| Compound | Symmetry | System | Functional | Remark | Result |
|---|---|---|---|---|---|
| tetragonal Ag2AuIn | #123 | - | PBEsol | - | bulk modulus 117 GPa |
| monoclinic Ni4Co4Si3Ge | #6 | on the lattice of Pt4Co4Si3Ge | r2SCAN | - | density of states within about 0.4 eV of the Fermi level 0.586 states/eV per atom; spin polarisation near the Fermi level -30.52 %; largest spin moment on one atom 1.574 μB |
| Pb2SSe | - | sheet | r2SCAN | doubtful | hole mass (harmonic mean over directions) 0.227 m_e |
| trigonal MgHg4Zn3Se8 | #156 | - | r2SCAN | - | mean electron effective mass 0.04 m_e |
| CsSnI2Br | Pmmm | started as P21/m | r2SCAN+rVV10 | doubtful: it includes the strain energy of another functional's geometry | energy relative to the Pmmm structure 0.030 meV/atom |
| trigonal Hf9Ta2NbO3 | #164 | -1.5% uniaxial strain along [0001] | PBEsol+DMFT | - | largest lasting moment of a d shell in the paramagnet 0.117 μB; largest instantaneous moment of a d shell 1.749 μB; mass enhancement of the quasiparticles 1.018 |
| CaPb2Te3 | Immm | +0.5% uniaxial strain along [010] | PBEsol | - | mean electron effective mass 0.15 m_e |
| tetragonal Fe14CoPt | #139 | - | PBEsol+DMFT | - | largest lasting moment of a d shell in the paramagnet 1.972 μB; largest instantaneous moment of a d shell 2.439 μB |